Simulation summary

* Ag2InGaO4 (P-3m1): M06-HF strong-absorption onset (α = 10 μm⁻¹) 11.67 eV, reflectance (589 nm) 6.638 %, n at 589 nm 1.694, 589 nm extinction coefficient 0.000, n at 193 nm 1.788, 193 nm extinction coefficient 0.000
* Li7TaO6 (R3, rhombohedral), +0.75% [0001]/[11-20] shear strain: DSH strong-absorption onset (α = 10 μm⁻¹) 8.031 eV, reflectance (589 nm) 6.828 %, n at 589 nm 1.708, 589 nm extinction coefficient 0.000, n at 193 nm 1.944, 193 nm extinction coefficient 0.000
* Na3Ag3As2 (R-3m, rhombohedral), fixed Na3Ag3Sb2 cell: Hartree-Fock strong-absorption onset (α = 10 μm⁻¹) 6.130 eV, reflectance (589 nm) 14.17 %, n at 589 nm 2.208, 589 nm extinction coefficient 0.000, n at 193 nm 3.229, 193 nm extinction coefficient 0.730
* BeCd3Se2Te2 (Pmm2, orthorhombic): AM05 strong-absorption onset (α = 10 μm⁻¹) 2.171 eV, reflectance (589 nm) 28.69 %, n at 589 nm 3.247, 589 nm extinction coefficient 0.418, n at 193 nm 1.612, 193 nm extinction coefficient 2.143
* LuCl3 (Pmmn, orthorhombic): r²SCAN+D3(BJ) strong-absorption onset (α = 10 μm⁻¹) 4.874 eV, reflectance (589 nm) 9.658 %, n at 589 nm 1.902, 589 nm extinction coefficient 0.000, n at 193 nm 2.549, 193 nm extinction coefficient 0.670
* Sr4Ga6O12S (I-43m, cubic): hybrid DFT (HSE06) strong-absorption onset (α = 10 μm⁻¹) 5.342 eV, reflectance (589 nm) 6.824 %, n at 589 nm 1.707, 589 nm extinction coefficient 0.000, n at 193 nm 2.355, 193 nm extinction coefficient 0.556
* SeOCl2 (P21/m, monoclinic), external pressure of 2 GPa: HSEsol strong-absorption onset (α = 10 μm⁻¹) 4.270 eV, reflectance (589 nm) 13.73 %, n at 589 nm 2.177, 589 nm extinction coefficient 0.000, n at 193 nm 1.462, 193 nm extinction coefficient 1.212
* Hg4Se3S (Pm, monoclinic): MVS strong-absorption onset (α = 10 μm⁻¹) 3.045 eV, n at 589 nm 2.938, 589 nm extinction coefficient 0.032, n at 193 nm 1.536, 193 nm extinction coefficient 1.975
* SrPbMgH6 (P3m1, trigonal), +3.6% [0001]/[1-100] shear strain: SCAN0 strong-absorption onset (α = 10 μm⁻¹) 4.423 eV, reflectance (589 nm) 17.22 %, n at 589 nm 2.419, 589 nm extinction coefficient 0.000, n at 193 nm 1.990, 193 nm extinction coefficient 2.127
* Li2Ge2S3 (C2/m, monoclinic), fixed Li2Ge2Se3 cell: DFT (PBEsol) strong-absorption onset (α = 10 μm⁻¹) 1.765 eV, reflectance (589 nm) 42.77 %, n at 589 nm 4.263, 589 nm extinction coefficient 1.448, n at 193 nm 1.547, 193 nm extinction coefficient 1.665
* RbMgIrCl6 (P312, trigonal): DD-r²SCANH strong-absorption onset (α = 10 μm⁻¹) 5.780 eV, reflectance (589 nm) 6.922 %, n at 589 nm 1.714, 589 nm extinction coefficient 0.000, n at 193 nm 1.871, 193 nm extinction coefficient 0.005
* Sn3HfS3Se5 (P3m1, trigonal), -2% (0001) biaxial strain: hybrid DFT (HSE06) strong-absorption onset (α = 10 μm⁻¹) 2.405 eV, reflectance (589 nm) 30.21 %, n at 589 nm 3.437, 589 nm extinction coefficient 0.116, n at 193 nm 2.465, 193 nm extinction coefficient 2.304